Simulation summary

| formula | system | method | remark | result |
|---|---|---|---|---|
| decomposition of AlCl3* to AlCl2* + Cl* on Al/Ir-terminated IrAl(110) preloaded with 7.8 Cl/nm² | surface cell area 1.02 nm² | optB88-vdW//rev-vdW-DF2 | the same calculation in rev-vdW-DF2 missed its lab check on clean surfaces' barriers; the layer rearranges into a higher form than its reference, and a lower one may exist; only an estimate, as no saddle converged; the clean surface's value is doubtful | energy of the transition state less that on the clean surface, both relative to the gas 3.14 eV |
| clean Ag(111) | reaction WCl5 → WCl4* + Cl* (dissociative adsorption), 1.15 nm² surface cell | transition-state theory on rev-vdW-DF2//r2SCAN+rVV10 | r2SCAN+rVV10 missed its lab check on barriers | log10 of the rate constant of crossing the barrier in s⁻¹ (from the adsorbed state, 100 °C) 6.8; log10 of the rate constant of crossing the barrier in s⁻¹ (from the adsorbed state, 200 °C) 8.0; log10 of the rate constant of crossing the barrier in s⁻¹ (from the adsorbed state, 300 °C) 8.8; log10 of the rate constant of crossing the barrier in s⁻¹ (from the adsorbed state, 400 °C) 9.4 |
| fluorinated (10-10) facet of wurtzite-phase ZnO carrying 11.9 F per square nanometre | ligand transfer F* + AlCl(CH3)2 → Cl* + AlF(CH3)2, which hands Cl to a top Zn atom (originally bonded to 4 F and 1 O; already with 1 Cl in place of as many F), 1.34 nm² surface cell | RPBE//r2SCAN+rVV10 | r2SCAN+rVV10 missed its lab check on barriers; a higher saddle may lie on the way; a lower path may exist; a more strongly bound state lies off this path; the surface is metastable, as it has a lower form | overall barrier (largest rise from any state to a later one, desorption included) 0.30 eV |
| gaseous PtH(CH3)2(cod)Br | cod: 1,5-cyclooctadiene | ωB97X-D3(BJ) | - | dipole moment 6.62 D |
| single Zn adatom at a square-microfacet (A-type) step on the Os(0001) surface | - | transition-state theory on r2SCAN+rVV10 | this method missed its lab check on barriers; only a scale, as the barrier is under 3 kT | rate per path of hopping on the terrace (250 °C) 2.1e+11 s⁻¹; rate per path of hopping on the terrace (400 °C) 3.5e+11 s⁻¹ |
| Mo(N(CH3)2)4 adsorbed on Mo(321) precovered with 5.4 Si per nm² | 1.67 nm² cell | RPBE//rev-vdW-DF2 | the same calculation in rev-vdW-DF2 missed its lab check on clean surfaces; an adsorbed state may be short-lived; the clean surface was searched harder than the layer; it binds differently on the clean surface | change in adsorption energy from the clean surface (positive if weaker) 1.23 eV |
| Rh(hfac)(CO)2 adsorbed on Rh(111) precovered with 10.2 Si per nm² | 1.57 nm² cell, hfac: hexafluoroacetylacetonate | optB88-vdW//rev-vdW-DF2 | the same calculation in rev-vdW-DF2 missed its lab check on clean surfaces; the surface itself rearranges | adsorption energy (negative if bound) -3.15 eV |
| organosilicate glass (SiCOH) with 25% of its bridges as Si-CH2-Si (Si32C16O48H32 model) | reaction Si-O + H2S → Si-SH + H-O of one molecule with one Si-O bond, site selected as typical, Si–O distance 1.62 Å, first shell of 3 O and 1 C for the attacked Si and 2 Si for the leaving O, Si–O–Si = 133° | rev-vdW-DF2 on r2SCAN+rVV10 geometries | the same calculation in r2SCAN+rVV10 missed its lab check on reaction energies; the glass is a bond-switching model; the attacked bond doesn't fully break | reaction energy (from the free gas and the empty glass, negative if favourable) 1.64 eV |
| the reactant complex of the gas-phase abstraction Cu(hfac)(vtms) + OH → Cu(Si(CH2)(CH3)2(CHCH2))(hfac) + H2O | doublet; hfac: hexafluoroacetylacetonate, vtms: vinyltrimethylsilane, SiC5H12 | ωB97X-D3(BJ) | - | entropy at 298 K and 1 bar relative to the separated reactants -142.2 J/(mol K); Cu-O distance (additional bond between the two reactants) 1.81 Å; Cu-O Mayer bond order (additional bond between the two reactants) 0.98; total Hirshfeld charge on the first reactant's atoms 0.34 e; net spin population on the first reactant's atoms 0.84 |
| the aqueous oxidation of the Cd-Se bond of Cd(OH)(H2O)2-SeH (a cluster model of CdSe) by H2O2 | 3 further explicit waters, etchant at 1 mol/L, a second alternative to the lowest path found, multistep oxidation | LC-ωPBE-D3(BJ)/SMD//B3LYP-D4 | this method missed its lab check; the vibrations don't confirm a saddle; the metal has fewer neighbors than in many solids, so may react far more easily than its film; the metal may hold too few waters; ωB97M-V's barriers on metals are below measured ones | Gibbs energy barrier at 25 °C (largest rise from the reactants or any minimum reached first) 144.8 kJ/mol |
| wurtzite gallium nitride | Au_Ga defect, charge 0, spin 1, about Cs symmetry, nucleus: N with 3 Ga at 1.93 to 1.95 Å and 1 Au at 2.20 Å, 2.2 Å from the atom with the most spin, mean of 2 alike | DD-PBE0 on HSE06 geometries | the ground state is unsure | isotropic ¹⁴N hyperfine coupling a 16.4 MHz; axial ¹⁴N hyperfine coupling b (A∥ = a + 2b) 9.58 MHz; quadrupole coupling eQVzz/h of ¹⁴N 2.63 MHz; net spin on the atom (in its Voronoi cell) 0.401 electrons |
| amorphous ternary oxide containing gallium and zinc in a mole ratio of 5 to 1 | O atom (bonded to 4 Ga; 3.27 Å from the defect) at an O vacancy (charge 0; the missing O was bonded to 3 Ga; nearest metals Ga at 1.6 Å, Ga at 1.7 Å, Ga at 2.3 Å, Ga at 3.2 Å and Ga at 3.3 Å) | HSE06 on r2SCAN geometries | such values missed their lab check; a learned potential made the glass; includes a lasting rearrangement of the glass | quadrupole coupling C_Q of ¹⁷O -2.68 MHz |